DFT results

Calculations on the (1 0 1) face of VNi in P4/nmm (10.3 Å film) with DFT (LDA) yield a density of states within about 0.2 eV of the Fermi energy of 1.229 states/eV per atom.
With r2SCAN+rVV10, we obtain for a neutral N-on-P antisite defect (N(P)) in V4CP2N in P-3m1 (32-atom cell, from the pure elements) a formation enthalpy of 0.74 eV.
Calculations on the (11-20) face of Ba2YS3 in P-3m1 (12.5 Å film) with DFT-r2SCAN yield a density of states within about 0.2 eV of the Fermi energy of 0.421 states/eV per atom.
With DFT (LDA), we obtain for the (110) surface of RuCoGa2 in Fm-3m (4.1 Å film) an E_surf of 2.10 J m⁻².
With PET-OMAD-S (machine-learned potential), we obtain for the (0 1 0) face of Pb3SSe2 in P21/m (4.3 Å film) an E_surf of 0.26 J m⁻².
Calculations on Na2H4InO4Cl in P4/nmm with SevenNet-l3i5 (machine-learned potential) yield an atomic volume of 13.7 A^3/atom.
With DFT-PBEsol, we obtain for Al replacing Ga (Al(Ga)) (next to 11 Co and 1 Ga) in Co13Ga3 in Amm2 (1 in 6) an energy of substitution of -0.40 eV.
Calculations on Rb replacing Ba (Rb(Ba)) in ordered LiBa0.5Ca0.5P in P-3m1 (1 in 4) with rSCAN (remark: doubtful: it includes the strain energy of another functional's geometry) yield an energy of substitution of 2.38 eV.
With PET-MAD-S 1.6 (machine-learned potential), we obtain for ZrWSi in Pnma (remark: without LO-TO splitting) a highest-frequency Γ mode without LO–TO splitting of 385 cm^-1.
With DFT-PBEsol, we obtain for the (1 0 0) face of UCuSb2 in P4/nmm (4.3 Å film) an E_surf of 1.00 J m⁻².
With DFT-r2SCAN, we obtain for a neutral Si vacancy defect (Vac(Si)) (site 1 of 3) in SnSi5Ge6 in P2 (24-atom cell) a mean outward relaxation of the nearest neighbours around the defect of -0.180 Å and a maximum host-atom displacement of 0.221 Å.
With DFT-r2SCAN, we obtain for the (1 0 0) face of LuScO3 in Pnma (11.3 Å film) an E_surf of 1.50 J m⁻².
With r2SCAN+SOC, we obtain for Ta5WC6 in C2/m (remark: doubtful) a density of states within about 0.4 eV of the Fermi energy of 0.344 states/eV per atom.
Calculations on the (0 0 1) face of CaAlF6 in Fm-3m (4.0 Å film) with SevenNet-0 (machine-learned potential) yield an E_surf of 0.27 J m⁻².
Calculations on Mg3HgTe2Se2 in Cmm2 with DFT-r2SCAN yield a conduction-band effective mass of 0.16 m_0.
With r2SCAN+SOC, we obtain for a neutral C vacancy (next to 4 Nb and 2 Ti) in Ti5Nb3C2N6 in Pm (32-atom cell) a density of states within about 0.4 eV of the Fermi energy of 0.401 states/eV per atom.
With DFT-r2SCAN, we obtain for the (1 0 1) face of Sc3PdGa2 in P4/mmm (6.3 Å film) a calculated electronic band gap of 0.00 eV.
Calculations on TiTaW4 in Cmmm with PET-OMAD-S (machine-learned potential) (remark: without LO-TO splitting) yield a highest-frequency Γ mode without LO–TO splitting of 249 cm^-1.
With DFT (LDA), we obtain for ZrNbTe4 in C2/m a density of states within about 0.2 eV of the Fermi energy of 0.594 states/eV per atom.
Calculations on the (1 0 0) face of Zr2TaSi2 in P4/mbm (17.1 Å film) with DFT-HSE06 yield a density of states within about 0.2 eV of the Fermi energy of 0.486 states/eV per atom.
With MS0, we obtain for Ge replacing Cu (Ge(Cu)) in 2H delafossite CuAlO2 (1 in 8) (remark: doubtful: it includes the strain energy of another functional's geometry) an energy of substitution of 0.66 eV.
Calculations on the (10-11) face of HfCu2 in P6/mmm (15.6 Å film) with DFT-r2SCAN yield an E_surf of 1.80 J m⁻².
With vdW-DF3-opt2, we obtain for the (100) surface of Mg3ZnO4 in P4/nmm (4.5 Å film) an ionization energy of 4.35 eV.
With DFT-HSE06, we obtain for orthorhombic CaSnO3 a unit-cell edge length a of 5.674 Å, a length of lattice vector b of 7.888 Å, a c-axis lattice parameter of 5.510 Å, a density ρ of 5.569 g/cm³, an avg. NN distance rNN of 2.113 Å and a closest atom–atom distance of 2.059 Å. In the lab, CaSnO3 (Pnma) shows a = 3.93 Å (perovskite, cubic or pseudocubic cell, on the paper's own axes) and a density of 5.572 g/cm³ (perovskite type, X-ray cell volume).
With DFT-PBEsol, we obtain for ordered Sn0.5Ge0.5S2 in I-4 an enthalpy of formation of -0.34 eV/atom.
With DFT-PBEsol, we obtain for RbTbCdTe3 in Cmcm (remark: not the ground state) a largest atomic spin magnetic moment of 5.823 μB.
With r2SCAN+D3(BJ), we obtain for Se substituting for Br (next to 3 Mo) in WMoAs2Br2 in P3m1 (1 in 8) a unit-cell edge length a of 3.295 Å, a c-axis lattice parameter of 12.96 Å, a ⟨d⟩ from the doped site to its 3 NNs of 2.507 Å and a relative change in volume per atom of -0.619 %.
With DFT-HSE06, we obtain for Mo replacing Ge (Mo(Ge)) (5-fold site) in tetragonal Ru2Ge3 (4.17% Mo) a calculated largest gap near EF of 0.436 eV, a calculated energy separation between the highest filled and lowest empty states of 0.436 eV, a net spin magnetization integrated over the cell of 2 μB and a largest atomic spin magnetic moment of 1.244 μB. Experiment gives undoped Ru2Ge3 (tetragonal (high-temperature), P-4c2) a band gap of 0.34 eV (high-temperature phase, from resistivity, resistivity vs temperature).
With HLE17, we obtain for As substituting for N in RuCd2C6N6 in P-31m (5.56% As) a calculated largest gap near EF of 2.582 eV and a calculated energy separation between the highest filled and lowest empty states of 2.582 eV.
Calculations on the (0 1 0) face of FrHPo in Amm2 (9.4 Å film) with DFT-r2SCAN yield an E_surf of 0.17 J m⁻².
With r2SCAN+D3(BJ)-ATM, we obtain for a neutral Cu vacancy defect (Vac(Cu)) (16-fold site) in Cu5Sn in F-43m (24-atom cell, Cu-rich) a formation enthalpy of 0.54 eV.
Calculations on Pd5Cu7 in C2/m with PET-OMAD-S (machine-learned potential) yield an enthalpy of formation of -0.09 eV/atom.